MFM capacitor at V = 0 (film: Pca21 Hf0.5Zr0.5O2 (001), both electrodes: W (110)), 8 cation layers, chemically ordered alloy, -2% biaxial epitaxial strain, body-centered cubic W strained into lattice match with the film, sharp-interface monodomain model, P relative to Fm-3m fluorite; r²SCAN+rVV10 (remark: not checked against measurements); out-of-plane polarisation at the film centre normalised to the bulk value: 104 %
a-InGaZnO4 (cooling rate 270 K/ps), O atom (bonded to 1 In, 1 Ga and 2 Zn; 2.74 Å from the defect) at interstitial H (charge +1; as a hydroxyl; nearest metals In at 2.4 Å, In at 2.6 Å, Zn at 2.8 Å, Zn at 2.8 Å and Ga at 2.8 Å); r²SCAN (remark: not checked against measurements; a learned potential made the glass; without the cell's charged background, about 0.2 eV higher per unit of positive charge; with the core hole its sign may differ); initial-state O 1s core-level shift (CLS) from the mean O binding energy in the defect-free film: 0.35 eV; ΔE_B(O 1s, initial state) with respect to the same site in the defect-free cell: 0.08 eV
amorphous InGaZnO_x (In/Ga/Zn molar ratio 2/1/1), O atom (bonded to 2 In and 1 Ga; 2.79 Å from the defect) at an O vacancy holding one H (charge +1; as H on metal; the missing O was bonded to 2 In, 1 Ga and 1 Zn; nearest metals In at 2.1 Å, Zn at 2.2 Å, In at 2.2 Å, Ga at 2.5 Å and Zn at 3.0 Å); r²SCAN (remark: not checked against measurements; a learned potential made the glass; without the cell's charged background, about 0.2 eV higher per unit of positive charge; with the core hole its sign may differ); initial-state O 1s core-level shift (CLS) from the mean O binding energy in the defect-free film: -0.56 eV; ΔE_B(O 1s, initial state) with respect to the same site in the defect-free cell: 0.22 eV
clean (110) surface of RuAl, surface Ru atom (bonded to H, 6 Al and 4 Ru, and to Si of the adsorbate; 0.1 Å above the adsorbate-free surface's top heavy atom; one of 2 alike) beside reacted SiH3(NiPr2) (split into C6H15NSi (on Al and Ru) and 2 × H (on Ru)), 1.00 nm⁻² coverage; r²SCAN+rVV10 (remark: other products may be lower); ruthenium–hydrogen bond length: 1.77 Å; min. Ru-Al bond distance: 2.58 Å; distance from Ru to its farthest bonded Al neighbor: 2.67 Å; minimum Ru–Ru bond length: 2.88 Å; longest Ru–Ru bond: 3.04 Å; bond length between surface Ru and adsorbate Si: 2.36 Å
cubic Dy2O3 in Ia-3, no. 206, La substitutional on Dy, lattice site of multiplicity 8 and Wyckoff letter a, bonded to 6 O, bond lengths averaging 2.28 Å; HSE06 (remark: less sure for a partly filled d or f shell; the host's gap may be too narrow); trap level E_t − E_v (0/-): 5.34 eV; trap depth E_c − E_t (0/-): 0.13 eV
gaseous V(O)H3⁻, doublet, anion of: trihydridooxovanadium; ωB97X-D3(BJ); V–O separation: 1.584 Å; center-to-ligand d_min(V–H): 1.677 Å; largest V–H separation between centre and ligand: 1.741 Å; minimum bond angle θ(H–V–H): 100 deg; max. bond angle H-V-H: 118 deg; smallest H–V–O valence angle: 104 deg
bare W(110), surface W atom (bonded to 10 W, and to F of the adsorbate; level with the adsorbate-free surface's top heavy atom; one of 8 alike) beside reacted MoF6 (split into F4Mo (on W) and 2 × F (on W)), coverage 0.88 per nm²; PBEsol ΔSCF on r²SCAN+rVV10 geometries (remark: its lab check passed, but had no case like this; other products may be lower); W 4f7/2 core-level binding energy relative to E_F (calibrated against one experimental peak): 31.43 eV; XPS chemical shift of W 4f7/2 from the substrate component: 0.03 eV
amorphous HfO2 with 6.7 OH per nm², tetrakis(dimethylamido)hafnium adsorbed on a full inhibitor layer of aniline (bound by aniline + OH* → C6H6N* + H2O; 4.2 per nm²), less one molecule per cell,, 1.19 nm² cell, gas at 10 Pa; transition-state theory on r²SCAN+rVV10 (remark: not checked against measurements; one patch of a glass that a learned potential made; with estimated vibrations); log10(θ) at adsorption-desorption equilibrium for the intact molecule, 250 °C, reactions ignored: -7.1
interstitial O atom in the vicinity of the a-Al2O3/a-InGa3Zn2O8 interface, site in a-InGa3Zn2O8 at 1.6 Å from interface no. 2, bound to 1 O in the +2 state and to 2 Ga plus 1 Zn in the -2 state; HSE06 (remark: one site in one model; a metastable level; includes a wider rearrangement of the stack; this method missed its lab check; includes rebonding); vertical charge transition level above the VBM of amorphous InGa3Zn2O8 (charge -1 → -2): 3.15 eV; reorganisation energy released in charge state -2 after vertical charge transition from -1: 1.89 eV; ΔQ (-1/-2): 6.4 amu^½ Å
dissociation of adsorbed Al(C2H5) into Al* and C2H5* on Al/Rh-terminated RhAl(110); RPBE//rev-vdW-DF2; forward barrier E_a,fwd, referenced to the adsorbed reactant: 1.83 eV
gas-phase reaction Ni(iPrCp)2 → Ni(iPrCp) + iPrCp; a collision-limit estimate on r²SCAN-D4//PBE0-D3(BJ) (remark: not checked against measurements); log10 k_∞ (s⁻¹), upper bound, 200 °C: -20.4; log10 k_∞ (s⁻¹), upper bound, 300 °C: -13.1; log10 k_∞ (s⁻¹), upper bound, 400 °C: -8.1
tetragonal HfSiO4 in I4_1/amd, no. 141, pair made of a missing O atom and a missing Si atom, charge -3, spin 1/2, about Cs symmetry, nucleus: Hf with 7 O at 1.98 to 2.37 Å, 3.64 Å from the atom with the most spin; DD-PBE0 on HSE06 geometries; net spin within the atom's Voronoi cell: 0.193 electrons
H2S adsorbed on bare Rh(111), coverage 1.01 per nm², reacted: split into S (on Rh) and 2 × H (on Rh), 2 S-H bonds opened; rev-vdW-DF2 (remark: the same calculation in r2SCAN+rVV10 missed its lab check; other products may be lower); adsorption energy with surface reaction, referenced to the gas-phase molecule (exothermic negative): -3.34 eV
pristine Cu(111) against a methylated amorphous SiO2 model of SiOCH bearing 2.8 Si-CH3 and 1.4 OH groups per nm², initial uptake of triethylaluminium after the inhibitor (dimethylamino)trimethylsilane (100 Pa; a layer with a one-molecule gap in each cell wherever it stays, which leaves SiOCH with none), under 10 Pa of precursor; transition-state theory on r²SCAN+rVV10 (no better than guessing on published processes) (remark: this method missed its lab check on sticking probabilities; first steps on ideal surfaces, not a film's selectivity; one patch of a glass that a learned potential made; the slab may have a lower form; this approach missed its lab check on selectivity; uptake on Cu(111) may be too high); log10 of the Cu(111)/SiOCH uptake rate ratio at 150 °C: 0.0; log10 of the Cu(111)/SiOCH uptake rate ratio at 250 °C: -0.1; log10 of the Cu(111)/SiOCH uptake rate ratio at 350 °C: -0.3
gas-phase reaction Mo(iPrCp)2H2 + H2 → Mo(iPrCp)H3 + iPrCpH; PBE0-D3(BJ) (remark: not checked against measurements; a ground state's spin is unsure); heat of reaction at 298 K (ΔH, negative if exothermic): 319.1 kJ/mol; ΔrS(298 K, 1 bar): 128 J/(mol K)
α-cristobalite SiO2(101) surface with 4.9 single silanols/nm², etch step (*O)SiF3 + SF4(g) → *OSF3 + SiF4(g) (SF4 breaking the last Si-O back bond; once the site has reacted with 2 HF), supercell cross-section 1.63 nm²; r²SCAN+rVV10; E_HOMO − E_vac of the slab before reaction: -8.26 eV; slab LUMO energy vs. vacuum before the reaction step: -1.62 eV; highest occupied orbital energy ε_HOMO of the slab relative to E_vac (post-step, any volatile product removed): -8.35 eV; E_LUMO − E_vac of the slab (after the step, any gaseous product desorbed): -2.96 eV
amorphous-like RuO2 layer on Ru(0001) with 3.8 surface OH per nm² (modelling Ru's native oxide), pyridine adsorbed, at a gas pressure of 10 Pa, in a 1.57 nm² simulation cell; transition-state theory on optB88-vdW//r²SCAN+rVV10 (remark: not checked against measurements; includes a rearrangement of the surface; its electronic state is in doubt; one patch of a glass that a learned potential made); log10(θ) at adsorption-desorption equilibrium for the intact molecule, 250 °C, reactions ignored: -0.2
aqueous half-reaction [Fe(CN)(H2O)5]²⁺ + e⁻ ⇌ [Fe(CN)(H2O)5]⁺, ligand, in any protonation state: cyanide; PBE0-D3(BJ)/SMD//B3LYP-D4 with 12 explicit outer waters (remark: the method's mean absolute error on like measurements is 0.19 V; a structure keeps a stray imaginary mode); standard-state reduction potential referenced to SHE: 0.84 V
SiCl(CH3)3 on Ir(111); optB88-vdW//rev-vdW-DF2 (remark: the same calculation in rev-vdW-DF2 missed its lab check on binding energies); free energy of adsorption with harmonic vibrational contributions at 200 °C and 10 Pa: 0.48 eV; free energy of adsorption with harmonic vibrational contributions at 300 °C and 10 Pa: 0.71 eV; free energy of adsorption with harmonic vibrational contributions at 400 °C and 10 Pa: 0.95 eV
zinc-blende AlP in F-43m, Cl on P's site; r²SCAN; nearest-neighbour distance d_NN of Cl (neighbour: Al), charge 0: 2.48 Å; magnitude of the Cl displacement from its lattice site for defect charge 0: 0.18 Å
Ni_ML/Ru(0001) (pseudomorphic); r²SCAN+rVV10 (remark: the program warned about an electronic state; the added element's arrangement is assumed); work function Φ: 4.56 eV
gas-phase reaction Ge2H6 → GeH3 + GeH3; a collision-limit estimate on CCSD(T)//PBE0-D3(BJ) (remark: not checked against measurements); log10 k_∞ (s⁻¹), upper bound, 200 °C: -14.5; log10 k_∞ (s⁻¹), upper bound, 300 °C: -8.9; log10 k_∞ (s⁻¹), upper bound, 400 °C: -5.0
interstitial N2 in an amorphous In–Ga–Zn oxide with atomic ratio In:Ga:Zn = 1:4:1, site: beside a void, form at q = 0: N2 molecule, metal bonds: none on either N, E_C − E_F = 0 eV, reference: N2(g); HSE06 (relaxed in HSE06) (remark: a learned potential made the glass; not checked against measurements; without dispersion; one site in one model); defect formation energy, q = 0: 0.72 eV
reaction H2* + F* → HF* + H* on Si-terminated hexagonal MoSi2(10-11); optB88-vdW//rev-vdW-DF2 (remark: not checked against measurements); reaction energy relative to isolated adsorbed species, without coadsorbate interactions: 0.70 eV